Calculated properties

* Zr₃Co₄Ge₄ in Immm: DFT (PBEsol) mean atomic volume 14.5 A^3/atom